O(2×2)/Ru(0001) surface with hcp-site O at 1/4 ML coverage, surface Ru atom (bonded to H and 9 Ru; 1.2 Å below the adsorbate-free surface's top heavy atom) beside the adsorbed product of the step SiMe3(NMe2) → SiMe3* + NMe2*, coverage 0.99 per nm² by PBEsol ΔSCF on r2SCAN+rVV10 geometries (remark: its lab check passed, but had no case like this; the product may have lower forms) => EB(Ru 3d5/2) (EF = 0, calibrated to one experimental line) 279.61 eV, Ru 3d5/2 core-level shift with respect to the substrate line -0.39 eV